Calculated properties

Calculations on Sn(OMe)4 adsorbed on bare Cu(111) (coverage 1.14 per nm², intact) with r²SCAN+rVV10 (remark: partly dissociated, with a bond stretched by over 18%) yield a length of the shortest adsorbate-to-surface Sn-Cu bond of 2.45 Å, a length of the shortest adsorbate-to-surface O-Cu bond of 2.02 Å and a largest change in Sn-O bond length on adsorption of 0.380 Å.